{"compound": "(110)-oriented zinc blende TiC surface", "space_group": "F4̄3m", "system": "8.3 Å film", "method": "DFT (LDA)", "remark": "doubtful: it includes the strain energy of another functional's geometry", "surface energy [J/m²]": 2.21, "experiment": "TiC (Fm-3m): mean surface energy = 1.19 J/m² (polycrystal)"}
{"compound": "high-temperature clinoenstatite (MgSiO3)", "space_group": "C2/c", "system": "(001) surface, 9.9 Å film", "method": "DFT-PBE", "surface energy [J/m²]": 1.06}
{"compound": "(001)-oriented MoPt2-type VPt₂ surface", "space_group": "Immm", "system": "16.8 Å film", "method": "rev-vdW-DF2", "surface energy [J/m²]": 2.65}
{"compound": "(100)-oriented Pt₂GeSi surface", "space_group": "Pmn2₁", "system": "3.6 Å film", "method": "DFT-PBE", "remark": "doubtful: it includes the strain energy of another functional's geometry", "surface energy [J/m²]": 0.97}
{"compound": "(100)-oriented ZrO₂ surface", "space_group": "P4₂/nmc", "system": "9.0 Å film", "method": "DFT (LDA)", "remark": "doubtful: it includes the strain energy of another functional's geometry", "surface energy [J/m²]": 1.98, "experiment": "ZrO2 (tetragonal, P42/nmc): mean surface energy = 0.9 J/m² (powder, nanostructure, surface enthalpy, nanocrystalline, area from XRD crystallite size, oxide melt solution calorimetry)"}
{"compound": "CoRu", "space_group": "R-3m", "system": "(11-20) surface, 5.2 Å film", "method": "SevenNet-l3i5 (machine-learned potential)", "surface energy [J/m²]": 2.97}
{"compound": "CoNiSi", "space_group": "Pnma", "system": "(010) surface, 7.3 Å film", "method": "PET-OMat-S (machine-learned potential)", "surface energy [J/m²]": 2.28}
{"compound": "(112̄0)-oriented CdHgSSe surface", "space_group": "R3m", "system": "4.2 Å film", "method": "revPBE+D3(BJ)", "surface energy [J/m²]": 0.42}
{"compound": "(010)-oriented TaW₂CN₂ surface", "space_group": "Amm2", "system": "13.2 Å film", "method": "MACE-MPA-0 (machine-learned potential)", "surface energy [J/m²]": 2.24}
{"compound": "(110)-oriented MgO surface", "system": "19.3 Å film", "method": "DFT-PBE", "surface energy [J/m²]": 2.14, "experiment": "MgO (Fm-3m): mean surface energy = 1.04 J/m² (total surface energy, extrapolated to 0 K, heat of solution)"}
{"compound": "(101̄0)-oriented Hf₃Sb₂S₃ surface", "space_group": "P6̄2m", "system": "6.2 Å film", "method": "vdW-DF-cx", "remark": "doubtful: it includes the strain energy of another functional's geometry", "surface energy [J/m²]": 1.58}
{"compound": "(100)-oriented alpha-cristobalite SiO₂ surface", "system": "7.6 Å film", "method": "DFT-PBE", "surface energy [J/m²]": 0.73, "experiment": "SiO2 (amorphous): mean surface energy = 0.259 J/m² (296 K, surface in air, HF solution calorimetry)"}